- Zn5Se2Te3 (R3m), (11-20) surface, 8.4 Å film: DFT (PBEsol) computed smallest direct gap 1.744 eV
- SiGeO4 (P21, #4), (100) face, slab thickness = 4.3 Å: HSE06@PBE electron affinity 3.3 eV
- silver gallium aluminum selenide (Ag2GaAlSe4) (I-4, #82), Cd_Ga, substituted fraction x = 1/4: RPBE (remark: doubtful: it includes the strain energy of another functional's geometry) substitution energy 1.0 eV
- intermetallic Cu3Al4 (C2/m, #12), (100) face, slab thickness = 4.3 Å: r2SCAN meta-GGA density of states within about 0.2 eV of the Fermi level 0.334 states/eV per atom